O_Al in RhAl(110) (Al/Rh-terminated, site depth 2.2 Å), O does not stay on-site when relaxed by BEEF-vdW on rescaled rev-vdW-DF2 geometries (remark: the same calculation in rev-vdW-DF2 missed its lab check on pure metals; metastable, as the impurity lies over 1 eV lower away from the site) → substitution energy ΔE_sub (O reservoir: H2O gas minus H2, Al reservoir: solid Al) 5.53 eV, segregation energy relative to the equivalent site 4.3 Å below the surface (negative if this site is favored) 0.31 eV